Simulation summary

When VNiSi (space group F-43m) (on the lattice of TaNiSi) is calculated with PET-OMat-S (machine-learned potential), the bulk modulus K is 97 GPa.
We ran revTPSS on MgGeN2 (space group P21/c, #14) (-2% biaxial strain in the (010) plane) and found that its cell volume per atom is 12.1 Å³ per atom.